Computed values

We ran r2SCAN+rVV10 on Y2IrTe in R-3m (remark: metallic, and in good metals electrons carry most of the heat) and found that its ratio of bulk to shear moduli (K/G) is 2.13, its compressional wave velocity is 4.01 km s⁻¹, its transverse wave speed c_T is 2.16 km s⁻¹, its Debye sound velocity v_D is 2.41 km s⁻¹, its Debye temperature θ_D is 241 K and its minimum lattice thermal conductivity is 0.53 W/m-K.

When LaAg4Ga2 in Cmmm is calculated with DFT (r2SCAN) (remark: metallic, and in good metals electrons carry most of the heat), the ratio of bulk to shear moduli (K/G) is 2.78, the compressional wave velocity is 3.89 km s⁻¹, the transverse wave speed c_T is 1.92 km s⁻¹, the Debye sound velocity v_D is 2.15 km s⁻¹, the Debye temperature θ_D is 236 K and the minimum lattice thermal conductivity is 0.58 W/m-K.

We ran DFT (r2SCAN) on Sr2Pd2Sn in C2/c (remark: metallic, and in good metals electrons carry most of the heat) and found that its ratio of bulk to shear moduli (K/G) is 2.52, its compressional wave velocity is 3.61 km s⁻¹, its transverse wave speed c_T is 1.84 km s⁻¹, its Debye sound velocity v_D is 2.06 km s⁻¹, its Debye temperature θ_D is 208 K and its minimum lattice thermal conductivity is 0.47 W/m-K.

When Au4Al in I4/m is calculated with DFT (r2SCAN) (remark: metallic, and in good metals electrons carry most of the heat), the ratio of bulk to shear moduli (K/G) is 8.75, the compressional wave velocity is 3.09 km s⁻¹, the transverse wave speed c_T is 0.97 km s⁻¹, the Debye sound velocity v_D is 1.11 km s⁻¹, the Debye temperature θ_D is 128 K and the minimum lattice thermal conductivity is 0.42 W/m-K.

When Sc5Mg2Rh2Au in P4/mbm is calculated with DFT (r2SCAN) (remark: metallic, and in good metals electrons carry most of the heat), the ratio of bulk to shear moduli (K/G) is 2.83, the compressional wave velocity is 4.78 km s⁻¹, the transverse wave speed c_T is 2.34 km s⁻¹, the Debye sound velocity v_D is 2.63 km s⁻¹, the Debye temperature θ_D is 284 K and the minimum lattice thermal conductivity is 0.69 W/m-K.

When Ba2YGaS5 in P-1 is calculated with r2SCAN+rVV10, the ratio of bulk to shear moduli (K/G) is 1.71, the compressional wave velocity is 4.27 km s⁻¹, the transverse wave speed c_T is 2.45 km s⁻¹, the Debye sound velocity v_D is 2.72 km s⁻¹, the Debye temperature θ_D is 273 K and the minimum lattice thermal conductivity is 0.58 W/m-K.

We ran DFT (r2SCAN) on Ag2GeS3 in Imm2 and found that its ratio of bulk to shear moduli (K/G) is 4.94, its compressional wave velocity is 3.91 km s⁻¹, its transverse wave speed c_T is 1.56 km s⁻¹, its Debye sound velocity v_D is 1.77 km s⁻¹, its Debye temperature θ_D is 187 K and its minimum lattice thermal conductivity is 0.49 W/m-K.

When Y6SiAs2Se3 in C2/m is calculated with DFT (r2SCAN) (remark: metallic, and in good metals electrons carry most of the heat), the ratio of bulk to shear moduli (K/G) is 1.50, the compressional wave velocity is 5.26 km s⁻¹, the transverse wave speed c_T is 3.13 km s⁻¹, the Debye sound velocity v_D is 3.46 km s⁻¹, the Debye temperature θ_D is 355 K and the minimum lattice thermal conductivity is 0.76 W/m-K.

When Sr3TiMoO7 in Imm2 is calculated with r2SCAN+U (remark: metallic, and in good metals electrons carry most of the heat), the ratio of bulk to shear moduli (K/G) is 1.79, the compressional wave velocity is 7.01 km s⁻¹, the transverse wave speed c_T is 3.97 km s⁻¹, the Debye sound velocity v_D is 4.41 km s⁻¹, the Debye temperature θ_D is 554 K and the minimum lattice thermal conductivity is 1.5 W/m-K.

When La2CuGa in Fm-3m is calculated with DFT (r2SCAN) (remark: metallic, and in good metals electrons carry most of the heat), the ratio of bulk to shear moduli (K/G) is 2.81, the compressional wave velocity is 3.46 km s⁻¹, the transverse wave speed c_T is 1.70 km s⁻¹, the Debye sound velocity v_D is 1.91 km s⁻¹, the Debye temperature θ_D is 192 K and the minimum lattice thermal conductivity is 0.44 W/m-K.

When Zn3Ga12Al in P-1 is calculated with DFT (r2SCAN) (remark: metallic, and in good metals electrons carry most of the heat), the ratio of bulk to shear moduli (K/G) is 3.07, the compressional wave velocity is 3.80 km s⁻¹, the transverse wave speed c_T is 1.81 km s⁻¹, the Debye sound velocity v_D is 2.04 km s⁻¹, the Debye temperature θ_D is 234 K and the minimum lattice thermal conductivity is 0.61 W/m-K.

When NbZn2In in P4/mmm is calculated with DFT (r2SCAN) (remark: metallic, and in good metals electrons carry most of the heat), the ratio of bulk to shear moduli (K/G) is 1.63, the compressional wave velocity is 5.19 km s⁻¹, the transverse wave speed c_T is 3.01 km s⁻¹, the Debye sound velocity v_D is 3.34 km s⁻¹, the Debye temperature θ_D is 390 K and the minimum lattice thermal conductivity is 0.96 W/m-K.

We ran DFT (r2SCAN) on CuCr4VSe8 in F-43m and found that its ratio of bulk to shear moduli (K/G) is 2.45, its compressional wave velocity is 4.74 km s⁻¹, its transverse wave speed c_T is 2.44 km s⁻¹, its Debye sound velocity v_D is 2.73 km s⁻¹, its Debye temperature θ_D is 296 K and its minimum lattice thermal conductivity is 0.71 W/m-K.

When BaPO3F in P2_1/c is calculated with DFT (r2SCAN), the ratio of bulk to shear moduli (K/G) is 2.28, the compressional wave velocity is 4.44 km s⁻¹, the transverse wave speed c_T is 2.34 km s⁻¹, the Debye sound velocity v_D is 2.61 km s⁻¹, the Debye temperature θ_D is 316 K and the minimum lattice thermal conductivity is 0.83 W/m-K.

When Sm2Cr2Fe15 in R-3m is calculated with DFT (r2SCAN) (remark: metallic, and in good metals electrons carry most of the heat), the ratio of bulk to shear moduli (K/G) is 1.94, the compressional wave velocity is 5.38 km s⁻¹, the transverse wave speed c_T is 2.97 km s⁻¹, the Debye sound velocity v_D is 3.31 km s⁻¹, the Debye temperature θ_D is 410 K and the minimum lattice thermal conductivity is 1.1 W/m-K.

When MgSb2O6 in P4_2/mnm is calculated with DFT (r2SCAN), the ratio of bulk to shear moduli (K/G) is 1.75, the compressional wave velocity is 7.43 km s⁻¹, the transverse wave speed c_T is 4.23 km s⁻¹, the Debye sound velocity v_D is 4.71 km s⁻¹, the Debye temperature θ_D is 626 K and the minimum lattice thermal conductivity is 1.8 W/m-K.

When MgGa2GeN4 in I-42m is calculated with DFT (r2SCAN), the ratio of bulk to shear moduli (K/G) is 1.80, the compressional wave velocity is 7.73 km s⁻¹, the transverse wave speed c_T is 4.37 km s⁻¹, the Debye sound velocity v_D is 4.86 km s⁻¹, the Debye temperature θ_D is 640 K and the minimum lattice thermal conductivity is 1.8 W/m-K.

When TaPt9In2 in P4/mmm is calculated with DFT (r2SCAN) (remark: metallic, and in good metals electrons carry most of the heat), the ratio of bulk to shear moduli (K/G) is 2.82, the compressional wave velocity is 4.28 km s⁻¹, the transverse wave speed c_T is 2.10 km s⁻¹, the Debye sound velocity v_D is 2.36 km s⁻¹, the Debye temperature θ_D is 279 K and the minimum lattice thermal conductivity is 0.74 W/m-K.

We ran r2SCAN+rVV10 on Ba2CaAg2S4 in C2/m and found that its ratio of bulk to shear moduli (K/G) is 1.98, its compressional wave velocity is 4.35 km s⁻¹, its transverse wave speed c_T is 2.39 km s⁻¹, its Debye sound velocity v_D is 2.67 km s⁻¹, its Debye temperature θ_D is 274 K and its minimum lattice thermal conductivity is 0.61 W/m-K.

When Hf2TiIn3 in Cmmm is calculated with DFT (r2SCAN) (remark: metallic, and in good metals electrons carry most of the heat), the ratio of bulk to shear moduli (K/G) is 1.68, the compressional wave velocity is 4.26 km s⁻¹, the transverse wave speed c_T is 2.45 km s⁻¹, the Debye sound velocity v_D is 2.72 km s⁻¹, the Debye temperature θ_D is 295 K and the minimum lattice thermal conductivity is 0.68 W/m-K.

We ran DFT (r2SCAN) on Y2CoAuAl4 in Amm2 (remark: metallic, and in good metals electrons carry most of the heat) and found that its ratio of bulk to shear moduli (K/G) is 1.64, its compressional wave velocity is 5.37 km s⁻¹, its transverse wave speed c_T is 3.11 km s⁻¹, its Debye sound velocity v_D is 3.45 km s⁻¹, its Debye temperature θ_D is 387 K and its minimum lattice thermal conductivity is 0.91 W/m-K.

We ran DFT (r2SCAN) on KAg3Mn(CN)6 in P312 and found that its ratio of bulk to shear moduli (K/G) is 3.24, its compressional wave velocity is 3.58 km s⁻¹, its transverse wave speed c_T is 1.68 km s⁻¹, its Debye sound velocity v_D is 1.89 km s⁻¹, its Debye temperature θ_D is 210 K and its minimum lattice thermal conductivity is 0.54 W/m-K.

We ran DFT (r2SCAN) on double perovskite Ba2ZnReO6 and found that its ratio of bulk to shear moduli (K/G) is 2.67, its compressional wave velocity is 5.30 km s⁻¹, its transverse wave speed c_T is 2.65 km s⁻¹, its Debye sound velocity v_D is 2.97 km s⁻¹, its Debye temperature θ_D is 373 K and its minimum lattice thermal conductivity is 1.1 W/m-K.

We ran DFT (r2SCAN) on La2Nb2O5Se2 in I4/mmm (remark: metallic, and in good metals electrons carry most of the heat) and found that its ratio of bulk to shear moduli (K/G) is 2.16, its compressional wave velocity is 5.52 km s⁻¹, its transverse wave speed c_T is 2.95 km s⁻¹, its Debye sound velocity v_D is 3.30 km s⁻¹, its Debye temperature θ_D is 375 K and its minimum lattice thermal conductivity is 0.93 W/m-K.

When Mn4SbAs3 in P-6m2 is calculated with DFT (r2SCAN) (remark: metallic, and in good metals electrons carry most of the heat), the ratio of bulk to shear moduli (K/G) is 1.65, the compressional wave velocity is 4.22 km s⁻¹, the transverse wave speed c_T is 2.45 km s⁻¹, the Debye sound velocity v_D is 2.71 km s⁻¹, the Debye temperature θ_D is 306 K and the minimum lattice thermal conductivity is 0.73 W/m-K.

We ran DFT (r2SCAN) on Sc5Al2Sb in I4/mcm (remark: metallic, and in good metals electrons carry most of the heat) and found that its ratio of bulk to shear moduli (K/G) is 1.54, its compressional wave velocity is 5.96 km s⁻¹, its transverse wave speed c_T is 3.51 km s⁻¹, its Debye sound velocity v_D is 3.89 km s⁻¹, its Debye temperature θ_D is 415 K and its minimum lattice thermal conductivity is 0.93 W/m-K.

We ran DFT (r2SCAN) on Cr2Ni9Sn in P4/mmm (remark: metallic, and in good metals electrons carry most of the heat) and found that its ratio of bulk to shear moduli (K/G) is 2.21, its compressional wave velocity is 5.81 km s⁻¹, its transverse wave speed c_T is 3.09 km s⁻¹, its Debye sound velocity v_D is 3.45 km s⁻¹, its Debye temperature θ_D is 455 K and its minimum lattice thermal conductivity is 1.3 W/m-K.

When MgPt2Ge in Cmcm is calculated with DFT (r2SCAN) (remark: metallic, and in good metals electrons carry most of the heat), the ratio of bulk to shear moduli (K/G) is 3.13, the compressional wave velocity is 4.07 km s⁻¹, the transverse wave speed c_T is 1.93 km s⁻¹, the Debye sound velocity v_D is 2.17 km s⁻¹, the Debye temperature θ_D is 256 K and the minimum lattice thermal conductivity is 0.69 W/m-K.

When Sc4PdInAl2 in R-3m is calculated with DFT (r2SCAN) (remark: metallic, and in good metals electrons carry most of the heat), the ratio of bulk to shear moduli (K/G) is 2.53, the compressional wave velocity is 5.29 km s⁻¹, the transverse wave speed c_T is 2.69 km s⁻¹, the Debye sound velocity v_D is 3.02 km s⁻¹, the Debye temperature θ_D is 332 K and the minimum lattice thermal conductivity is 0.81 W/m-K.

When Li2Tl in Cmcm is calculated with DFT (r2SCAN) (remark: metallic, and in good metals electrons carry most of the heat), the ratio of bulk to shear moduli (K/G) is 1.53, the compressional wave velocity is 2.88 km s⁻¹, the transverse wave speed c_T is 1.70 km s⁻¹, the Debye sound velocity v_D is 1.89 km s⁻¹, the Debye temperature θ_D is 211 K and the minimum lattice thermal conductivity is 0.49 W/m-K.

When La3Au4Zn2 in Amm2 is calculated with DFT (r2SCAN) (remark: metallic, and in good metals electrons carry most of the heat), the ratio of bulk to shear moduli (K/G) is 3.41, the compressional wave velocity is 3.23 km s⁻¹, the transverse wave speed c_T is 1.48 km s⁻¹, the Debye sound velocity v_D is 1.67 km s⁻¹, the Debye temperature θ_D is 174 K and the minimum lattice thermal conductivity is 0.42 W/m-K.

We ran DFT (r2SCAN) on K2LiVO4 in C2/m and found that its ratio of bulk to shear moduli (K/G) is 2.69, its compressional wave velocity is 4.69 km s⁻¹, its transverse wave speed c_T is 2.34 km s⁻¹, its Debye sound velocity v_D is 2.62 km s⁻¹, its Debye temperature θ_D is 316 K and its minimum lattice thermal conductivity is 0.86 W/m-K.